Computed values

monoclinic Li2RbPSe3S (Cm) / DFT (PBEsol) / static dielectric constant ε0: 8
monoclinic AgAuICl (Cm) / SevenNet-0 (machine-learned potential) (remark: without LO-TO splitting) / highest Γ-point phonon frequency: 294 1/cm
monoclinic Rb4HClBr2 (P2/m), -3% uniaxial strain along [001] / HSE06+BSE / binding energy Eb of the lowest-energy direct exciton: 1.383 eV / lowest bright exciton energy: 3.339 eV / refractive index at 589 nm including excitonic effects: 1.845
rhombohedral In (R-3m) / optPBE-vdW (remark: doubtful) / Fermi-surface average of vF: 10.20 10⁵ m/s
tetragonal Ga2MoWO8F2 (P-4m2), +0.8% uniaxial strain along [100] / r2SCAN meta-GGA / minimum optical phonon frequency ω_min at the Γ point (imaginary modes negative): -71.11 1/cm
monoclinic BaCa2Pb3S6 (C2/m) / r2SCAN meta-GGA (remark: without LO-TO splitting) / highest Γ-point phonon frequency: 255 1/cm
orthorhombic YAuAgGa (Imm2) / HISS / electronic density of states near the Fermi level (within about 0.4 eV): 0.273 states/eV per atom
monoclinic Al3InS6 (Cm) / PET-OMat-S+D3(BJ) (machine-learned potential) / heat of formation: -1.0 eV per atom
VIrGe (F-43m) / LAK / calculated smallest direct gap: 1.450 eV
tetragonal Ba2EuCaMg2 (I4/mmm) / HSE06 hybrid DFT (remark: not the ground state) / heat of formation: 0.0 eV per atom
TaVSn (Imma) / N12 / electronic density of states near the Fermi level (within about 0.2 eV): 0.815 states/eV per atom
GaBAsSb (Pmm2) / HSE06 hybrid DFT (remark: doubtful: it includes the strain energy of another functional's geometry) / heat of formation: 0.1 eV per atom
BaCaScTaO6 (F-43m) / DFT-LDA / highest Gamma-point phonon wavenumber of the calculated cell: 880.1 1/cm
tetragonal Ti4IrAu (P4/mmm) / HSE06 hybrid DFT / C33: 201.5 GPa / C44: 121.3 GPa / Voigt-Reuss-Hill Poisson ratio ν_VRH: 0.280 / speed of sound (longitudinal, polycrystalline): 5.393 km/s / polycrystalline shear wave velocity: 2.980 km/s / Debye temperature ΘD from the average sound velocity: 391.8 K
orthorhombic Cd2HgZnSe3S (Pmm2) / SCAN+rVV10 / calculated smallest direct gap: 0.502 eV
cubic Ba2HfZrO6 (Fm-3m), at 5 GPa / HSE06 hybrid DFT / calculated bandgap energy: 5.0 eV
tetragonal BeAg2GeS4 (I-4), +3.38% shear strain between [110] and [001] / r2SCAN0+SOC / calculated bandgap energy: 3.6 eV
tetragonal NbNiCu2 (P4mm), on the lattice of MoNiCu2 / MACE-MPA-0 (machine-learned potential) / minimum optical phonon frequency ω_min at the Γ point (imaginary modes negative): 122.7 1/cm
rhombohedral Cs2SrS2O8 (R-3m) / DFT (PBEsol) / Voigt–Reuss–Hill shear modulus: 8.83 GPa / modulus of elasticity (Hill average): 24.04 GPa / C11: 51.31 GPa / C12: 39.71 GPa / C13: 16.27 GPa
hexagonal-diamond Ge (P63/mmc) / r2SCAN meta-GGA (remark: doubtful: the gap is so narrow that the bands may be crossed or inverted) / calculated bandgap energy: 0.1 eV
monoclinic Na2SnCl4F2 (C2/m) / DFT (PBEsol) / electron effective mass m*: 0.60 m₀
tetragonal AlHf2Ti (P4/mmm) / DFT (PBEsol) / volume: 19 Å³ per atom
tetragonal LiHg2BSe4 (I-4), +3% biaxial strain in the (001) plane / r2SCAN meta-GGA / volume: 24 Å³ per atom
tetragonal Mg6AgSn (P4/mmm), on the lattice of Mg6InSn / r2SCAN meta-GGA / average distance from each atom to its closest neighbor: 3.104 Å / mean Ag-site bond distance (CN = 12): 3.109 Å